Computed values

| Crystal | Symmetry | Method | Result |
|---|---|---|---|
| Ca₃YRhO₆ | R3̄c, No. 167 | HSE06 | calculated direct gap E_g^dir 4.19 eV; calculated band gap in the presence of spin-orbit coupling 4.13 eV |
| Na₂CaSbH | P4/mmm, No. 123 | HSE06 | calculated direct gap E_g^dir 2.13 eV; calculated band gap in the presence of spin-orbit coupling 0.98 eV; calculated min. direct gap (incl. SOC) 1.93 eV |
| CsCuF4 | I4/mcm | HSE06 | calculated direct gap E_g^dir 4.16 eV; calculated band gap in the presence of spin-orbit coupling 4.14 eV |
| C6H14CuN4O12 | P-1 | HSE06 | calculated direct gap E_g^dir 4.29 eV |
| YbPdF₆ | R3̄, No. 148 | HSE06 | calculated direct gap E_g^dir 2.58 eV |
| rubidium strontium fluoride | P4/mbm, No. 127 | r²SCAN | calculated direct gap E_g^dir 6.84 eV |
| Ti2CoIrAs2 | Pm | HSE06 | calculated direct gap E_g^dir 1.63 eV; calculated band gap in the presence of spin-orbit coupling 1.31 eV; calculated min. direct gap (incl. SOC) 1.54 eV |
| Ba₂CaOsN₄ | Pmmn, No. 59 | r²SCAN | calculated direct gap E_g^dir 0.39 eV; calculated band gap in the presence of spin-orbit coupling 0.37 eV |
| NaYbP₂S₆ | P1̄, No. 2 | HSE06 | calculated direct gap E_g^dir 0.82 eV |
| CuPdPtS4 | Imma | HSE06 | calculated direct gap E_g^dir 0.55 eV |
| CdZn₂Se₃ | Cc, No. 9 | HSE06 | calculated direct gap E_g^dir 2.07 eV; calculated band gap in the presence of spin-orbit coupling 1.94 eV; calculated min. direct gap (incl. SOC) 1.94 eV |
| Li₂CuFeO₄ | P2/m, No. 10 | HSE06 | calculated direct gap E_g^dir 2.02 eV |